First-principles data

According to HSE06 on r2SCAN geometries, an excess Ti atom in non-crystalline Si4O5N2 (charge state +3, EF at midgap, averaged over the lowest-energy site of each cell) (remark: not checked against measurements; a learned potential made the glass) has an incorporation energy relative to an isolated Ti atom of -1.14 eV.
According to PBEsol on rescaled r2SCAN geometries, an unsupported (10-10) film with a thickness of 0.84 nm, made of MoP (P-6m2) (thickness: 6 atomic layers, non-equivalent faces, top termination: P, top-side adsorbate: O (ordered, 9.7 atoms/nm²), T = 300 K, J ∥ [0001]) (remark: not checked against measurements) has a ballistic conductance per unit width G/W of 4.32 G₀/nm, a ballistic conductance normalised to cross-sectional area of 0.401 ×10¹⁵ S/m², a (G_bal/A)/(G_bal/A)_bulk of 0.528, a conductivity relative to bulk at the same constant relaxation time of 0.247 and a ballistic conductance normalized to the clean-film value in the same crystallographic direction of 0.498.
At the r2SCAN level, the recoil ejection of Cl from the surface of clean Al(110) surface after addition of 6.7 Cl/nm² (Cl recoil perpendicular to and away from the surface, outermost site, 1 Cl–Al surface bond, cell area 0.90 nm², 0 K) shows a chlorine–aluminum bond length to the surface before the kick of 2.15 Å, a net Bader charge of the kicked chlorine atom prior to recoil of -0.81 e and an average Bader charge on the bonded Al neighbours prior to recoil of 0.77 e.
At the r2SCAN level, an O atom (bonded to 2 In and 2 Zn; 2.75 Å from the defect) at interstitial H (charge -1; as H on metal; nearest metals Zn at 1.6 Å, In at 1.8 Å, Zn at 2.3 Å, Zn at 3.3 Å and In at 3.4 Å) in a-In-Zn-O (cation ratio In:Zn = 1:2) (remark: such values missed their lab check; a learned potential made the glass; usually not the lowest form at this charge) shows a NQCC C_Q for ¹⁷O of -3.89 MHz and a η (EFG) of 0.88.
According to r2SCAN molecular dynamics, one impact of a neutral 25 eV Ar atom on hydroxylated m-HfO2(-111) (2.3 terminal + 2.3 bridging OH nm⁻²) (incident along the normal, aimed at a point 0.1 Å from the highest Hf atom, on a line that passes 1.78 Å from O 0.7 Å below the top and 0.10 Å from Hf 1.7 Å below the top, slab at 0 K, at the moment of the greatest force on the projectile) (remark: the total energy wasn't well conserved; one trajectory, not a mean) has a projectile's kinetic energy of 1.22 eV.
According to PBEsol ΔSCF on r2SCAN geometries, C_O–Li_i in alpha-quartz SiO2 (P3_221) (charge -1, atom: C with 3 Si at 1.75 to 1.77 Å, part of the defect) (remark: such values missed their lab check) has a C 1s core-level binding energy shift relative to substitutional C on the Si site in charge state 0 of -10.95 eV.
According to HSE06, O_N–O_N in h-BN (P6_3/mmc) (at the measured lattice, charge -1, spin 1/2, about C1 symmetry, nucleus: O with 2 B at 1.37 Å, part of the defect, 2.56 Å from the atom with the most spin) has a ¹⁷O HFC principal value Aii (lowest in magnitude) of -3.17 MHz, a ¹⁷O HFC principal value Aii (second largest in magnitude) of -3.44 MHz, a largest-magnitude principal value of the ¹⁷O hyperfine tensor of -5.35 MHz and a core-polarization contribution to the ¹⁷O isotropic hyperfine coupling constant of 0.25 MHz.
According to PBEsol, wurtzite AlN with Mg on 16.7% of the cation sites and Hf on 16.7% of the cation sites ((0001) film at -1% biaxial strain, one quasi-random Al32Mg8Hf8N48 cell, uniform polarization reversal through the layered hexagonal structure) (remark: the same calculation in r2SCAN+rVV10 missed its lab check; real films switch at far lower fields) has an intrinsic coercive field for forward switching, from the steepest slope of the energy path of 25.7 MV/cm and a theoretical intrinsic coercivity from the steepest slope of the polarization-reversal path, backward of 25.2 MV/cm.
At the ωB97M-V//ωB97X-D3(BJ) level, the gas-phase dissociation MgCpPh⁺ → MgPh⁺ + Cp (remark: not checked against measurements) shows a 0 K dissociation energy of 2.39 eV.
At the rev-vdW-DF2 level, the loss of one H atom from adsorbed HN(CH3)2 to the Co/Si-terminated CoSi2(110) surface, leaving N(CH3)2* and H* shows a length of the breaking N-H bond in the transition state of 1.54 Å, a rigid-slab imaginary frequency at the first-order saddle point, given as a positive number of 1036 cm⁻¹, a net Bader charge of the adsorbate at the transition state of -0.74 e and an E_ZPE(TS) − E_ZPE(IS) of -0.24 eV.
According to r2SCAN, an O atom (bonded to 1 Ga and 2 Zn; 3.21 Å from the defect) at interstitial H (charge +1; as a hydroxyl; nearest metals Zn at 2.3 Å, Ga at 2.5 Å, Ga at 2.6 Å, Zn at 2.7 Å and Ga at 3.1 Å) in amorphous mixed oxide of indium, gallium and zinc in the atomic proportions 1:3:6 (remark: not checked against measurements; a learned potential made the glass; without the cell's charged background, about 0.2 eV higher per unit of positive charge; with the core hole its sign may differ) has an initial-state O 1s core-level shift (CLS) from the mean O binding energy in the defect-free film of -0.29 eV and an initial-state contribution to the O 1s binding energy shift, referenced to the same atom with no defect present of 0.11 eV.
According to r2SCAN-D4//ωB97X-D3(BJ), the gas-phase dissociation As(OH)(OiPr)2 → As(OH)(OiPr) + OiPr (remark: not checked against measurements) has a bond cleavage energy at 0 K of 3.25 eV.